DFT results

hybrid DFT (HSE06) gives titanium-site molybdenum (MoTi) in rutile TiO2 (P4_2/mnm) (charge -1, spin 3/2, about D2h symmetry, nucleus: O with 3 Ti at 1.93 to 2.02 Å, 3.48 Å from the atom with the most spin, mean of 4 alike) (remark: the sign means little, as η is near 1) a quadrupolar coupling constant χ of oxygen-17 of 1.67 MHz and an EFG asymmetry parameter η of 0.91.

PBEsol ΔSCF on r2SCAN+rVV10 geometries gives a Si atom (in SiH3; bonded to 3 H, and to C of the surface) of reacted SiH4 (split into SiH3 (on C) and H (on Si)) on unterminated 4H-SiC(11-20) surface (at a coverage of 0.93/nm²) (remark: its lab check passed, but had no case like this; other products may be lower) a Si 2p3/2 binding energy (referenced to the vacuum level of the adsorbate-free surface, calibrated to one measured line) of 106.40 eV and a Si 2p3/2 core-level shift with respect to the substrate line of 0.83 eV.

HSE06+D3(BJ)//r2SCAN+rVV10 gives the Pd_n cluster (n = 2) on silylated α-cristobalite SiO2(101) (OSiMe3 coverage 2.4 nm⁻², OH coverage 2.4 nm⁻²) (lowest total energy among the structures sampled, no cluster-surface reaction) (remark: the same calculation in r2SCAN+rVV10 missed its lab check; may include a change of the surface itself; an atom lies within the surface; rests on an intact structure that is metastable against reacting with the surface) a per-atom dissociation energy of the supported cluster into isolated adatoms of 0.12 eV, a binding energy of one atom to the rest of the adsorbed cluster, relative to an isolated adatom (positive if bound) of 0.24 eV and a binding energy per atom relative to free atoms (positive = bound) of 1.55 eV.

r2SCAN+rVV10 on rev-vdW-DF2 geometries predicts that an ordered monolayer of the carboxylic acid C8H8O2 (R-COOH → RCOO* + ½ H2, R = benzyl) on bare Cu(111) (4.55 molecules per nm², 2 per cell) (remark: not checked against measurements) has a monolayer formation energy per molecule from the uncoated substrate and the vapor (negative values favorable) of -1.27 eV and a bare-surface work function Φ_0 of 4.96 eV.

r2SCAN with a full core hole predicts that an O atom (neighbours Zn at 1.95 Å (which has 4 O), In at 2.02 Å (5 O), In at 2.04 Å (4 O); 2.39 Å from the defect) at an O vacancy (charge +2; the missing O was bonded to 3 In and 1 Zn; nearest metals In at 2.3 Å, Zn at 2.5 Å, In at 2.7 Å, In at 3.2 Å and In at 3.3 Å) in amorphous In-Zn oxide (In:Zn = 1:2) (1 eV broadening, energy scale calibrated to ZnO's measured peak) (remark: such values missed their lab check; a learned potential made the glass) has a photon energy at which the O K-edge absorption cross section first reaches 0.25 Mb of 531.35 eV, an O K-edge absorption centroid position in the 528–548 eV window of 538.36 eV, an O K-edge XAS peak position (1st of 2 peaks) of 533.0 eV and an energy of the 2nd of 2 peaks in the O K-edge XANES of 536.5 eV.

r2SCAN+rVV10 gives the band of the symmetric N-H stretch of NH2 bonded to two Hf (3 modes per cell) at the reacting site before the step N-H* + HfCl4 → N-HfCl3* + HCl on aminated monoclinic HfO2(001) with surface densities of 3.8 bridging NH2/nm² and 3.8 bridging OH/nm² (cell covering 1.1 square nanometres) (remark: such values missed their lab check in r2SCAN+rVV10) a harmonic vibrational frequency (intensity-weighted average) of 3474 cm^-1, a Morse-corrected vibrational frequency of 3316 cm^-1 and a harmonic wavenumber after deuteration (H → D) of 2512 cm^-1.

r2SCAN + Landauer transport predicts that the bcc Mo(110) / 4 atomic planes of CsCl-type NiAl(110) / bcc Mo(110) junction (written from the bottom layer up, lattice-matched with 6:4:6 surface cells, strains up to 3.1%, close-packed rows misoriented by 16° at the lower interface and 16° at the upper) (remark: this method missed its lab check on sharp joins of pure metals; an idealized interface) has an area-specific resistance of 2.58 fΩ m², an average electron reflection coefficient of 74.4 % and a Landauer conductance divided by cross-sectional area of 0.2885 ×10¹⁵ S/m².

HISS gives S-decorated O vacancy near the interface of amorphous HfO2 on amorphous In2O3 (distance from interface 1 into the amorphous HfO2: 0.0 Å) (remark: one site in one model; the glass itself may hold the carrier; the defect moves or rebonds away from this site; includes a wider rearrangement of the stack; an unsure charge correction; its depth differs with its charge; the same calculation in HSE06 missed its lab check) an ε(+6/+4) − E_VBM, a-In2O3 of 2.26 eV and an ε(+4/0) − E_VBM, a-In2O3 of 2.37 eV.

DFT (r2SCAN) gives boron at an interstitial site (B_i) in monoclinic ZrO2 a nearest-neighbor B-O distance (charge state -3) of 1.53 angstrom.

hybrid DFT (HSE06) predicts that the aluminum–phosphorus complex (AlSi–PSi) in zircon-type ZrSiO4 (charge +1, spin 1/2, about Cs symmetry, nucleus: Zr with 8 O at 2.12 to 2.34 Å, 2.34 Å from the atom with the most spin) has a ⁹¹Zr nuclear quadrupole coupling constant (NQCC) of -20.8 MHz, an EFG asymmetry parameter η of 0.50, a site spin magnetisation (Voronoi-cell integration) of -0.011 electrons, an integrated s spin density inside the atomic PAW sphere of -0.001 electrons, a N_p↑ − N_p↓ in the atom's PAW sphere of -0.001 electrons and an integrated d spin density inside the atomic PAW sphere of -0.007 electrons.

DFT (r2SCAN) gives an O atom (bonded to 3 In; 2.61 Å from the defect) at an O vacancy with one H 2.3 Å away (charge -1; as H on metal; the missing O was bonded to 3 In and 1 Ga; the metals nearest to the vacant site are Ga at 1.8 Å, In at 2.1 Å, In at 2.3 Å, In at 2.7 Å and Zn at 3.0 Å) in non-crystalline In–Ga–Zn oxide with [In]:[Ga]:[Zn] = 3:1:2 (remark: such values missed their lab check; a learned potential made the glass; the structure isn't a minimum in HSE06; it may ionize in a larger cell; metals trap two of the electrons, and in HSE06 such forms are almost never as stable as charge +1) a ¹⁷O quadrupole coupling C_Q (eQV_zz/h) of 3.95 MHz and an EFG asymmetry parameter η of 0.42.

r2SCAN+rVV10//rev-vdW-DF2 gives the H-transfer step from adsorbed CHCHCCHCH to the Rh(100) surface, CHCHCCHCH* → CHCHCCHC* + H* (remark: the same calculation in rev-vdW-DF2 missed its lab check) a forward barrier E_a,fwd, referenced to the adsorbed reactant of 0.96 eV.